Relaxed structures from a DFT study of these cases:
- Mo(CO)6 adsorbed on a full inhibitor layer of acetic acid (bound by AcOH → C2H3O* + O* + ½ H2; 3.9 per nm²) on bare Mo(110)
- the reaction [O]* + Mo(CO)6 → [O]Mo(CO)5* + CO at a full inhibitor layer of acetic acid (bound by AcOH → C2H3O* + O* + ½ H2; 3.9 per nm²) on bare Mo(110)
- the reaction Mo(CO)6 → Mo(CO)5* + CO* at a full inhibitor layer of acetic acid (bound by AcOH → C2H3O* + O* + ½ H2; 3.9 per nm²) on bare Mo(110)
- Mo(CO)6 adsorbed on a full inhibitor layer of acetic acid (bound by AcOH → C2H3O* + O* + ½ H2; 3.9 per nm²), less one molecule per cell, on bare Mo(110)
- the reaction Mo(CO)6 → Mo(CO)5* + CO* at a full inhibitor layer of acetic acid (bound by AcOH → C2H3O* + O* + ½ H2; 3.9 per nm²), less one molecule per cell, on bare Mo(110)

They can include metastable forms and reference structures, such as a clean host or a free molecule. Learned potentials proposed many of the starting structures, and made any amorphous part.

A slab (C18H18Mo89O18), relaxed in r2SCAN+rVV10 with the first 44 atoms held:
143
Lattice="12.9631 0 0 -6.1003 11.8623 0 0 0 27.5" pbc="T T F"
Mo 6.482 0 6
Mo 9.15 0.539 6
Mo 11.819 1.078 6
Mo 1.525 1.618 6
Mo 4.194 2.157 6
Mo 6.863 2.696 6
Mo 9.532 3.235 6
Mo -0.762 3.774 6
Mo 1.906 4.314 6
Mo 4.575 4.853 6
Mo 7.244 5.392 6
Mo -3.05 5.931 6
Mo -0.381 6.47 6
Mo 2.288 7.01 6
Mo 4.957 7.549 6
Mo 7.625 8.088 6
Mo -2.669 8.627 6
Mo 0 9.166 6
Mo 2.669 9.706 6
Mo 5.338 10.245 6
Mo -4.957 10.784 6
Mo -2.288 11.323 6
Mo 0 0 8.223
Mo 2.669 0.539 8.223
Mo 5.338 1.078 8.223
Mo 8.007 1.618 8.223
Mo 10.676 2.157 8.223
Mo 0.381 2.696 8.223
Mo 3.05 3.235 8.223
Mo 5.719 3.774 8.223
Mo 8.388 4.314 8.223
Mo -1.906 4.853 8.223
Mo 0.763 5.392 8.223
Mo 3.431 5.931 8.223
Mo 6.1 6.47 8.223
Mo 8.769 7.01 8.223
Mo -1.525 7.549 8.223
Mo 1.144 8.088 8.223
Mo 3.813 8.627 8.223
Mo 6.482 9.166 8.223
Mo -3.813 9.706 8.223
Mo -1.144 10.245 8.223
Mo 1.525 10.784 8.223
Mo 4.194 11.323 8.223
Mo 1.536 1.63 10.45
Mo 1.889 4.326 10.422
Mo 4.601 4.848 10.428
Mo 9.892 5.934 10.441
Mo 2.321 7.002 10.424
Mo 0.023 9.153 10.384
Mo 0.383 11.834 10.431
Mo 9.144 0.561 10.48
Mo 11.827 1.08 10.47
Mo 4.187 2.167 10.463
Mo 6.856 2.707 10.455
Mo 9.513 3.251 10.513
Mo -0.768 3.76 10.453
Mo 7.262 5.415 10.458
Mo -0.387 6.476 10.461
Mo 4.985 7.556 10.502
Mo 7.631 8.112 10.466
Mo -2.647 8.651 10.508
Mo 2.69 9.715 10.453
Mo 5.33 10.267 10.459
Mo -4.916 10.799 10.471
Mo -2.289 11.34 10.501
Mo 0.015 0.144 12.568
Mo 3.073 3.289 12.579
Mo 5.745 3.815 12.615
Mo 0.786 5.429 12.551
Mo 3.386 5.919 12.646
Mo -1.542 7.586 12.632
Mo 1.198 8.09 12.609
Mo 3.882 8.647 12.626
Mo 1.475 10.724 12.632
Mo 5.382 1.094 12.652
Mo 7.962 1.566 12.698
Mo 10.68 2.193 12.691
Mo 0.279 2.801 12.709
Mo 8.425 4.248 12.685
Mo -1.827 4.926 12.669
Mo 6.046 6.448 12.673
Mo 8.818 7.085 12.725
Mo 6.581 9.282 12.687
Mo -1.089 10.274 12.745
Mo 2.681 0.647 12.758
Mo -3.908 9.817 12.751
Mo 4.212 11.293 12.754
O 8.699 0.009 13.85
O 1.838 6.573 13.837
O 4.5 7.087 13.828
O 9.113 2.738 13.889
O -0.26 4.363 13.896
O 4.974 9.78 13.867
C 4.594 2.44 14.107
O 9.421 5.546 14.146
O 7.153 7.656 14.091
O -0.37 8.612 14.135
O 11.505 0.59 14.175
C -2.403 6.375 14.218
C -0.504 1.572 14.251
O 3.239 2.152 14.311
C 8.132 8.64 14.301
C 0.636 9.57 14.25
C -2.014 11.277 14.321
O -3.39 11.146 14.362
H 6.001 3.932 14.886
C 5.226 3.21 15.235
C -1.888 6.447 15.625
H -0.849 6.769 15.636
H 5.648 0.076 15.669
C -0.039 1.822 15.651
H 0.797 2.52 15.668
C 1.138 9.654 15.66
C -1.51 11.68 15.677
H 4.475 3.781 15.787
C 8.314 8.849 15.773
H 1.859 10.464 15.766
H 5.772 2.547 15.914
H 1.633 8.707 15.908
H -3.794 9.486 15.986
H 4.002 0.651 16.069
H 0.271 0.877 16.109
H -1.96 5.456 16.081
H -0.862 2.241 16.24
H -2.476 7.146 16.226
H 7.416 9.329 16.18
O 2.244 5.246 16.344
H 8.431 7.884 16.274
O 6.878 5.737 16.395
H 0.318 9.793 16.368
H -1.657 10.833 16.36
O 4.369 9.662 16.65
C 3.022 5.857 16.911
C 5.973 6.135 16.97
C 4.364 8.614 17.098
Mo 4.407 6.813 18.112
C 4.507 5.102 19.226
C 2.862 7.493 19.278
C 5.763 7.657 19.39
O 4.577 4.155 19.862
O 2.003 7.874 19.927
O 6.523 8.113 20.111

A slab (C18H18Mo89O18), relaxed in r2SCAN+rVV10 with the first 44 atoms held:
143
Lattice="12.9631 0 0 -6.1003 11.8623 0 0 0 27.5" pbc="T T F"
Mo 6.482 0 6
Mo 9.15 0.539 6
Mo 11.819 1.078 6
Mo 1.525 1.618 6
Mo 4.194 2.157 6
Mo 6.863 2.696 6
Mo 9.532 3.235 6
Mo -0.762 3.774 6
Mo 1.906 4.314 6
Mo 4.575 4.853 6
Mo 7.244 5.392 6
Mo -3.05 5.931 6
Mo -0.381 6.47 6
Mo 2.288 7.01 6
Mo 4.957 7.549 6
Mo 7.625 8.088 6
Mo -2.669 8.627 6
Mo 0 9.166 6
Mo 2.669 9.706 6
Mo 5.338 10.245 6
Mo -4.957 10.784 6
Mo -2.288 11.323 6
Mo 0 0 8.223
Mo 2.669 0.539 8.223
Mo 5.338 1.078 8.223
Mo 8.007 1.618 8.223
Mo 10.676 2.157 8.223
Mo 0.381 2.696 8.223
Mo 3.05 3.235 8.223
Mo 5.719 3.774 8.223
Mo 8.388 4.314 8.223
Mo -1.906 4.853 8.223
Mo 0.763 5.392 8.223
Mo 3.431 5.931 8.223
Mo 6.1 6.47 8.223
Mo 8.769 7.01 8.223
Mo -1.525 7.549 8.223
Mo 1.144 8.088 8.223
Mo 3.813 8.627 8.223
Mo 6.482 9.166 8.223
Mo -3.813 9.706 8.223
Mo -1.144 10.245 8.223
Mo 1.525 10.784 8.223
Mo 4.194 11.323 8.223
Mo 1.535 1.632 10.45
Mo 1.889 4.327 10.424
Mo 4.601 4.848 10.427
Mo 9.894 5.93 10.441
Mo 2.322 7.002 10.424
Mo 0.023 9.153 10.383
Mo 0.382 11.833 10.43
Mo 9.144 0.56 10.48
Mo 11.827 1.081 10.471
Mo 4.186 2.167 10.462
Mo 6.855 2.705 10.453
Mo 9.514 3.251 10.512
Mo -0.767 3.764 10.457
Mo 7.261 5.414 10.46
Mo -0.386 6.48 10.461
Mo 4.986 7.555 10.504
Mo 7.628 8.108 10.465
Mo -2.65 8.65 10.509
Mo 2.691 9.715 10.453
Mo 5.331 10.268 10.46
Mo -4.916 10.8 10.472
Mo -2.291 11.341 10.499
Mo 0.016 0.146 12.567
Mo 5.379 1.088 12.649
Mo 3.072 3.29 12.581
Mo 5.739 3.811 12.615
Mo 0.785 5.432 12.552
Mo 3.386 5.92 12.647
Mo -1.533 7.581 12.63
Mo 1.206 8.088 12.61
Mo 3.886 8.647 12.627
Mo 1.475 10.721 12.631
Mo 7.959 1.561 12.695
Mo 10.68 2.196 12.689
Mo 0.272 2.808 12.714
Mo 8.428 4.24 12.677
Mo -1.833 4.944 12.67
Mo 6.046 6.445 12.676
Mo 8.823 7.089 12.735
Mo 6.583 9.277 12.688
Mo -3.91 9.821 12.747
Mo -1.09 10.27 12.742
Mo 2.679 0.651 12.758
Mo 4.214 11.294 12.755
O 8.699 0.007 13.849
O 1.841 6.574 13.84
O 4.5 7.087 13.831
O 9.108 2.731 13.885
O -0.269 4.373 13.9
O 4.977 9.782 13.867
C 4.597 2.434 14.104
O 9.464 5.477 14.14
O 7.158 7.647 14.101
O -0.372 8.612 14.132
O 11.504 0.593 14.177
C -2.476 6.433 14.23
C 0.64 9.565 14.249
C -0.503 1.572 14.252
O 3.24 2.155 14.313
C 8.132 8.639 14.3
C -2.015 11.275 14.318
O -3.392 11.149 14.358
H 6.004 3.934 14.87
C 5.243 3.199 15.227
H 5.647 0.069 15.669
C -0.036 1.821 15.652
H 0.801 2.52 15.667
C -2.035 6.587 15.657
C 1.141 9.645 15.659
C -1.511 11.676 15.676
H 4.498 3.758 15.799
H -1.61 7.572 15.841
C 8.327 8.862 15.77
H 1.884 10.434 15.761
H 5.811 2.537 15.89
H -1.26 5.84 15.866
H 1.607 8.685 15.914
H -3.751 9.46 15.969
H 4.003 0.651 16.066
H 0.276 0.877 16.11
H -0.858 2.241 16.241
H 7.455 9.394 16.167
O 2.217 5.132 16.278
H -2.875 6.406 16.331
H 8.401 7.904 16.288
O 6.908 5.713 16.412
H 0.325 9.813 16.366
H -1.663 10.832 16.36
O 4.35 9.525 16.653
C 2.995 5.735 16.854
C 5.975 6.056 16.977
C 4.335 8.479 17.103
Mo 4.364 6.665 18.094
C 4.454 4.907 19.135
C 2.794 7.305 19.25
C 5.668 7.487 19.438
O 4.513 3.925 19.717
O 1.919 7.67 19.886
O 6.395 7.929 20.2

A slab (C18H18Mo89O18), relaxed in r2SCAN+rVV10 with the first 44 atoms held:
143
Lattice="12.9631 0 0 -6.1003 11.8623 0 0 0 27.5" pbc="T T F"
Mo 6.482 0 6
Mo 9.15 0.539 6
Mo 11.819 1.078 6
Mo 1.525 1.618 6
Mo 4.194 2.157 6
Mo 6.863 2.696 6
Mo 9.532 3.235 6
Mo -0.762 3.774 6
Mo 1.906 4.314 6
Mo 4.575 4.853 6
Mo 7.244 5.392 6
Mo -3.05 5.931 6
Mo -0.381 6.47 6
Mo 2.288 7.01 6
Mo 4.957 7.549 6
Mo 7.625 8.088 6
Mo -2.669 8.627 6
Mo 0 9.166 6
Mo 2.669 9.706 6
Mo 5.338 10.245 6
Mo -4.957 10.784 6
Mo -2.288 11.323 6
Mo 0 0 8.223
Mo 2.669 0.539 8.223
Mo 5.338 1.078 8.223
Mo 8.007 1.618 8.223
Mo 10.676 2.157 8.223
Mo 0.381 2.696 8.223
Mo 3.05 3.235 8.223
Mo 5.719 3.774 8.223
Mo 8.388 4.314 8.223
Mo -1.906 4.853 8.223
Mo 0.763 5.392 8.223
Mo 3.431 5.931 8.223
Mo 6.1 6.47 8.223
Mo 8.769 7.01 8.223
Mo -1.525 7.549 8.223
Mo 1.144 8.088 8.223
Mo 3.813 8.627 8.223
Mo 6.482 9.166 8.223
Mo -3.813 9.706 8.223
Mo -1.144 10.245 8.223
Mo 1.525 10.784 8.223
Mo 4.194 11.323 8.223
Mo 6.864 2.703 10.442
Mo 4.583 4.854 10.423
Mo 9.904 5.932 10.442
Mo 2.314 7.028 10.405
Mo 0.011 9.167 10.394
Mo 2.685 9.716 10.449
Mo 0.392 11.835 10.412
Mo 9.146 0.563 10.472
Mo 11.829 1.075 10.468
Mo 1.547 1.636 10.452
Mo 4.199 2.16 10.462
Mo 9.522 3.248 10.487
Mo -0.759 3.763 10.459
Mo 1.903 4.323 10.457
Mo 7.247 5.408 10.473
Mo -0.381 6.482 10.46
Mo 4.982 7.561 10.498
Mo 7.634 8.11 10.46
Mo -2.645 8.648 10.522
Mo 5.316 10.262 10.451
Mo -4.937 10.782 10.454
Mo -2.294 11.328 10.498
Mo 0.771 5.448 12.543
Mo 0.013 0.155 12.565
Mo 5.357 1.092 12.62
Mo 3.394 5.96 12.618
Mo 1.202 8.107 12.612
Mo 3.882 8.653 12.647
Mo 1.484 10.739 12.608
Mo 2.638 0.588 12.685
Mo 7.95 1.562 12.682
Mo 10.689 2.204 12.685
Mo 0.294 2.8 12.706
Mo 3.138 3.248 12.734
Mo 5.764 3.824 12.728
Mo 8.489 4.224 12.652
Mo -1.814 4.946 12.67
Mo 6.052 6.516 12.693
Mo 8.807 7.049 12.692
Mo -1.526 7.57 12.659
Mo 6.528 9.28 12.661
Mo 4.201 11.301 12.743
Mo -3.875 9.775 12.774
Mo -1.133 10.271 12.757
O 8.689 0.027 13.835
O 1.815 6.582 13.81
O 9.133 2.708 13.868
O -0.245 4.364 13.89
O 4.47 7.128 13.931
O 4.965 9.801 13.88
O 11.476 0.616 14.147
O 9.454 5.52 14.109
O 7.29 7.61 14.089
O -0.263 8.63 14.146
C -0.526 1.59 14.244
C 3.814 4.487 14.199
C -2.462 6.44 14.244
C 0.632 9.686 14.249
C 7.91 8.868 14.312
C 4.428 1.733 14.367
O 3.083 1.858 14.361
C 6.687 4.231 14.444
O -3.522 11.192 14.371
C -2.356 10.557 14.479
O 3.965 4.827 15.353
O 7.08 4.313 15.535
C 1.085 10 15.646
H 6.086 1.639 15.741
C 5.017 1.85 15.737
C -0.115 1.861 15.655
H 0.731 2.546 15.696
C -2.07 6.54 15.683
C 7.692 9.302 15.723
H 2.168 9.887 15.722
H -1.164 7.124 15.813
H -5.023 10.352 15.843
C -2.064 10.169 15.898
H 0.874 11.045 15.883
H -1.654 9.167 15.974
H 6.642 9.151 15.981
H 0.156 0.922 16.147
H -1.885 5.532 16.068
H -0.956 2.302 16.2
H 4.849 2.846 16.157
Mo 4.211 6.86 16.243
H -2.889 6.969 16.268
H -1.313 10.851 16.303
H 4.494 1.141 16.386
C 2.186 6.96 16.411
H 8.286 8.704 16.421
H 0.615 9.35 16.38
H -2.96 10.257 16.51
C 6.18 6.686 16.734
O 1.089 6.965 16.76
C 4.325 8.731 16.775
O 4.373 9.84 17.11
O 7.198 6.626 17.265
C 4.011 6.396 18.119
O 3.899 6.128 19.237

A slab (C18H18Mo89O18), relaxed in r2SCAN+rVV10 with the first 44 atoms held:
143
Lattice="12.9631 0 0 -6.1003 11.8623 0 0 0 27.5" pbc="T T F"
Mo 6.482 0 6
Mo 9.15 0.539 6
Mo 11.819 1.078 6
Mo 1.525 1.618 6
Mo 4.194 2.157 6
Mo 6.863 2.696 6
Mo 9.532 3.235 6
Mo -0.762 3.774 6
Mo 1.906 4.314 6
Mo 4.575 4.853 6
Mo 7.244 5.392 6
Mo -3.05 5.931 6
Mo -0.381 6.47 6
Mo 2.288 7.01 6
Mo 4.957 7.549 6
Mo 7.625 8.088 6
Mo -2.669 8.627 6
Mo 0 9.166 6
Mo 2.669 9.706 6
Mo 5.338 10.245 6
Mo -4.957 10.784 6
Mo -2.288 11.323 6
Mo 0 0 8.223
Mo 2.669 0.539 8.223
Mo 5.338 1.078 8.223
Mo 8.007 1.618 8.223
Mo 10.676 2.157 8.223
Mo 0.381 2.696 8.223
Mo 3.05 3.235 8.223
Mo 5.719 3.774 8.223
Mo 8.388 4.314 8.223
Mo -1.906 4.853 8.223
Mo 0.763 5.392 8.223
Mo 3.431 5.931 8.223
Mo 6.1 6.47 8.223
Mo 8.769 7.01 8.223
Mo -1.525 7.549 8.223
Mo 1.144 8.088 8.223
Mo 3.813 8.627 8.223
Mo 6.482 9.166 8.223
Mo -3.813 9.706 8.223
Mo -1.144 10.245 8.223
Mo 1.525 10.784 8.223
Mo 4.194 11.323 8.223
Mo 1.55 1.615 10.423
Mo 1.9 4.316 10.41
Mo 9.908 5.907 10.446
Mo -0.393 6.494 10.443
Mo 2.307 7.01 10.414
Mo 4.938 7.588 10.444
Mo 7.609 8.112 10.442
Mo 0.001 9.168 10.4
Mo 2.655 9.733 10.447
Mo 5.31 10.271 10.426
Mo -4.937 10.767 10.443
Mo 6.476 0.002 10.483
Mo 9.147 0.557 10.481
Mo 11.842 1.067 10.451
Mo 4.229 2.187 10.467
Mo 6.897 2.72 10.477
Mo 9.559 3.229 10.514
Mo -0.739 3.75 10.462
Mo 4.618 4.88 10.466
Mo 7.267 5.413 10.512
Mo -2.678 8.631 10.528
Mo -2.286 11.335 10.508
Mo 0.047 0.138 12.521
Mo 3.072 3.261 12.549
Mo 0.787 5.421 12.522
Mo 2.71 0.59 12.592
Mo 3.336 5.957 12.633
Mo -1.57 7.571 12.608
Mo 1.164 8.083 12.607
Mo 3.838 8.681 12.596
Mo 6.521 9.278 12.644
Mo 5.413 1.146 12.679
Mo 8.033 1.498 12.731
Mo 10.838 2.061 12.732
Mo 0.355 2.796 12.729
Mo 5.79 3.815 12.742
Mo -1.774 4.985 12.7
Mo 8.689 6.988 12.73
Mo 1.454 10.716 12.656
Mo 4.223 11.299 12.734
Mo 8.778 4.006 12.837
Mo 5.9 6.689 12.756
Mo -3.863 9.774 12.835
Mo -1.149 10.289 12.787
C 7.322 5.299 13.269
O 1.775 6.565 13.83
O -0.213 4.352 13.891
O 4.305 7.177 13.882
O 4.928 9.785 13.852
O 2.621 11.796 13.874
O 3.773 1.821 14.057
O 9.266 2.47 14.062
O -0.35 8.618 14.124
O 11.629 0.522 14.187
C 4.601 2.935 14.238
O 6.371 5.235 14.233
C -2.934 6.269 14.239
O 7.286 7.815 14.153
C -0.372 1.501 14.268
C 0.683 9.547 14.264
O -3.555 11.315 14.328
O 9.961 4.891 14.38
C 7.878 9.049 14.391
C -2.379 10.676 14.474
H -2.462 7.975 15.466
C 0.232 1.653 15.632
C -2.558 6.899 15.554
C 1.267 9.562 15.644
H 2.237 10.058 15.631
H 0.667 2.647 15.746
C 4.488 3.411 15.656
H 1.028 0.914 15.764
H 5.086 4.3 15.835
C 7.529 9.511 15.772
H 3.438 3.648 15.863
H -1.625 6.475 15.939
H 6.448 9.424 15.919
C -2.101 10.398 15.918
H -5.132 10.539 15.944
H 1.397 8.532 15.988
H -1.302 9.681 16.064
O 6.272 0.73 16.182
C 7.248 1.342 16.153
Mo 8.976 2.368 16.345
H 4.787 2.622 16.348
H -3.352 6.678 16.276
H -0.517 1.5 16.41
H -3.004 10.039 16.413
H 0.632 10.092 16.357
H -1.817 11.339 16.397
C 9.92 0.557 16.527
H 8.011 8.862 16.512
C 8.003 4.152 16.57
C 10.684 3.438 16.775
O 4.275 11.404 16.801
O 7.513 5.135 16.902
O -1.392 4.059 17.146
C 8.709 2.204 18.273
O 8.541 2.099 19.41

A slab (C17H18Mo89O17), relaxed in r2SCAN+rVV10 with the first 44 atoms held:
141
Lattice="12.9631 0 0 -6.1003 11.8623 0 0 0 27.5" pbc="T T F"
Mo 6.482 0 6
Mo 9.15 0.539 6
Mo 11.819 1.078 6
Mo 1.525 1.618 6
Mo 4.194 2.157 6
Mo 6.863 2.696 6
Mo 9.532 3.235 6
Mo -0.762 3.774 6
Mo 1.906 4.314 6
Mo 4.575 4.853 6
Mo 7.244 5.392 6
Mo -3.05 5.931 6
Mo -0.381 6.47 6
Mo 2.288 7.01 6
Mo 4.957 7.549 6
Mo 7.625 8.088 6
Mo -2.669 8.627 6
Mo 0 9.166 6
Mo 2.669 9.706 6
Mo 5.338 10.245 6
Mo -4.957 10.784 6
Mo -2.288 11.323 6
Mo 0 0 8.223
Mo 2.669 0.539 8.223
Mo 5.338 1.078 8.223
Mo 8.007 1.618 8.223
Mo 10.676 2.157 8.223
Mo 0.381 2.696 8.223
Mo 3.05 3.235 8.223
Mo 5.719 3.774 8.223
Mo 8.388 4.314 8.223
Mo -1.906 4.853 8.223
Mo 0.763 5.392 8.223
Mo 3.431 5.931 8.223
Mo 6.1 6.47 8.223
Mo 8.769 7.01 8.223
Mo -1.525 7.549 8.223
Mo 1.144 8.088 8.223
Mo 3.813 8.627 8.223
Mo 6.482 9.166 8.223
Mo -3.813 9.706 8.223
Mo -1.144 10.245 8.223
Mo 1.525 10.784 8.223
Mo 4.194 11.323 8.223
Mo 1.53 1.616 10.435
Mo 1.885 4.312 10.419
Mo 4.597 4.86 10.431
Mo 2.32 7.003 10.418
Mo 7.621 8.108 10.431
Mo 0.018 9.168 10.397
Mo 5.311 10.266 10.442
Mo -4.944 10.776 10.444
Mo 9.143 0.565 10.478
Mo 11.827 1.072 10.46
Mo 4.203 2.172 10.46
Mo 6.872 2.726 10.47
Mo 9.529 3.257 10.537
Mo -0.758 3.764 10.47
Mo 7.27 5.419 10.464
Mo 9.909 5.927 10.456
Mo -0.383 6.49 10.455
Mo 4.98 7.558 10.491
Mo -2.652 8.646 10.52
Mo 2.679 9.722 10.459
Mo -2.291 11.338 10.507
Mo 0.375 11.861 10.479
Mo 0.021 0.132 12.53
Mo 3.075 3.267 12.549
Mo 0.793 5.426 12.544
Mo 2.685 0.587 12.607
Mo 5.803 3.791 12.64
Mo 3.385 5.922 12.627
Mo -1.512 7.537 12.593
Mo 1.196 8.086 12.611
Mo 3.884 8.625 12.626
Mo 6.52 9.267 12.635
Mo 1.479 10.734 12.637
Mo 5.382 1.116 12.687
Mo 7.986 1.562 12.713
Mo 10.727 2.15 12.687
Mo 0.283 2.813 12.742
Mo -1.833 4.994 12.728
Mo 6.108 6.41 12.691
Mo 8.768 7.086 12.698
Mo 4.213 11.301 12.746
Mo 8.488 4.23 12.783
Mo -3.871 9.773 12.788
Mo -1.152 10.3 12.786
O 1.848 6.567 13.83
O 4.523 7.057 13.801
O -0.249 4.38 13.912
O 4.941 9.775 13.866
O 2.612 11.858 13.859
O 9.173 2.634 13.968
O 3.79 1.816 14.079
O 7.214 7.619 14.071
O -0.33 8.626 14.111
O 11.578 0.53 14.179
C 4.566 2.988 14.181
C -2.909 6.359 14.228
C 0.697 9.564 14.245
C -0.445 1.525 14.259
O 9.794 4.993 14.317
C 7.891 8.832 14.311
O -3.579 11.276 14.333
C -2.386 10.668 14.468
H -2.292 7.957 15.53
C 0.142 1.665 15.631
C 4.469 3.581 15.556
H 4.941 4.563 15.586
C -2.474 6.889 15.566
C 1.275 9.605 15.63
H 2.289 10.002 15.595
H 0.714 2.59 15.716
C 7.658 9.222 15.738
H 0.811 0.821 15.83
H 3.413 3.702 15.826
H -1.567 6.382 15.907
H -5.003 10.249 15.92
C -2.092 10.399 15.911
O 6.131 0.789 16.027
C 7.072 1.455 15.986
H 1.3 8.592 16.042
H 6.591 9.118 15.956
H -1.222 9.772 16.059
Mo 8.756 2.544 16.218
H 4.933 2.939 16.308
C 7.773 4.34 16.253
H -3.264 6.688 16.298
H 0.698 10.245 16.301
H -0.644 1.664 16.389
O 7.262 5.353 16.438
H 8.199 8.555 16.418
H -2.954 9.937 16.394
H -1.921 11.361 16.402
C 9.717 0.752 16.497
C 10.466 3.559 16.756
O 4.082 11.616 16.81
O -1.588 4.099 17.194
C 8.343 2.457 18.128
O 8.09 2.402 19.252

A slab (C16H15Mo89O16), relaxed in r2SCAN+rVV10 with the first 44 atoms held:
136
Lattice="12.9631 0 0 -6.1003 11.8623 0 0 0 27.5" pbc="T T F"
Mo 6.482 0 6
Mo 9.15 0.539 6
Mo 11.819 1.078 6
Mo 1.525 1.618 6
Mo 4.194 2.157 6
Mo 6.863 2.696 6
Mo 9.532 3.235 6
Mo -0.762 3.774 6
Mo 1.906 4.314 6
Mo 4.575 4.853 6
Mo 7.244 5.392 6
Mo -3.05 5.931 6
Mo -0.381 6.47 6
Mo 2.288 7.01 6
Mo 4.957 7.549 6
Mo 7.625 8.088 6
Mo -2.669 8.627 6
Mo 0 9.166 6
Mo 2.669 9.706 6
Mo 5.338 10.245 6
Mo -4.957 10.784 6
Mo -2.288 11.323 6
Mo 0 0 8.223
Mo 2.669 0.539 8.223
Mo 5.338 1.078 8.223
Mo 8.007 1.618 8.223
Mo 10.676 2.157 8.223
Mo 0.381 2.696 8.223
Mo 3.05 3.235 8.223
Mo 5.719 3.774 8.223
Mo 8.388 4.314 8.223
Mo -1.906 4.853 8.223
Mo 0.763 5.392 8.223
Mo 3.431 5.931 8.223
Mo 6.1 6.47 8.223
Mo 8.769 7.01 8.223
Mo -1.525 7.549 8.223
Mo 1.144 8.088 8.223
Mo 3.813 8.627 8.223
Mo 6.482 9.166 8.223
Mo -3.813 9.706 8.223
Mo -1.144 10.245 8.223
Mo 1.525 10.784 8.223
Mo 4.194 11.323 8.223
Mo 1.89 4.324 10.434
Mo 9.901 5.912 10.419
Mo 0.021 9.154 10.361
Mo 2.679 9.709 10.45
Mo 5.344 10.262 10.428
Mo 0.387 11.828 10.419
Mo 9.161 0.556 10.499
Mo 11.836 1.066 10.471
Mo 1.532 1.619 10.464
Mo 4.175 2.164 10.472
Mo 6.854 2.712 10.474
Mo 9.518 3.249 10.51
Mo -0.756 3.746 10.453
Mo 4.606 4.858 10.456
Mo 7.263 5.414 10.474
Mo -0.387 6.466 10.46
Mo 2.311 7.026 10.451
Mo 4.976 7.55 10.495
Mo 7.611 8.101 10.491
Mo -2.655 8.627 10.481
Mo -4.912 10.786 10.458
Mo -2.28 11.341 10.484
Mo 12.921 0.057 12.598
Mo 3.075 3.269 12.608
Mo 5.723 3.821 12.607
Mo 0.762 5.425 12.561
Mo -1.51 7.626 12.594
Mo 1.123 8.086 12.636
Mo 3.918 8.711 12.599
Mo -1.12 10.269 12.636
Mo 1.448 10.713 12.559
Mo 5.396 1.091 12.668
Mo 7.929 1.556 12.698
Mo 10.634 2.227 12.685
Mo 0.243 2.779 12.695
Mo 8.384 4.302 12.718
Mo -1.846 4.893 12.655
Mo 3.378 5.902 12.676
Mo 8.884 6.994 12.726
Mo 6.604 9.226 12.666
Mo -3.897 9.777 12.681
Mo 4.162 11.256 12.695
Mo 2.643 0.587 12.75
Mo 6.044 6.492 12.772
O 1.828 6.603 13.813
O 4.417 7.17 13.811
O 2.558 11.821 13.815
O 9.062 2.746 13.875
O -0.26 4.359 13.899
O 11.39 0.601 14.119
C 4.576 2.382 14.145
C -0.539 1.523 14.229
O 9.551 5.439 14.208
C -2.417 6.42 14.177
C 8.039 8.257 14.234
O 3.219 2.044 14.289
O 6.682 7.915 14.266
C -2.048 11.039 14.33
O -3.418 11.053 14.346
H 5.984 3.733 15.118
C 5.115 3.097 15.358
C -1.799 6.652 15.524
H -1.178 7.551 15.519
C -0.115 1.74 15.647
C 8.489 8.619 15.622
H 0.743 2.411 15.694
H -3.418 8.872 15.653
O 1.114 8.874 15.69
C -1.492 11.357 15.69
H -0.413 11.508 15.661
H 4.343 3.723 15.814
H -1.156 5.8 15.77
H 7.912 9.464 16.006
H 4.116 0.378 16.109
H 0.16 0.784 16.105
H 5.482 2.376 16.097
H -0.94 2.18 16.219
O 5.447 10.268 16.152
H -2.567 6.751 16.293
H 8.305 7.761 16.279
O 8.018 1.547 16.388
C 1.71 9.526 16.419
H -1.711 10.516 16.36
C 4.468 10.421 16.718
C 8.339 0.546 16.83
Mo 2.725 10.649 17.793
C 3.16 8.935 18.831
C 0.978 10.837 18.847
C 3.739 11.741 19.209
O 3.395 7.985 19.42
O -0.012 10.939 19.409
O 10.403 0.482 19.997
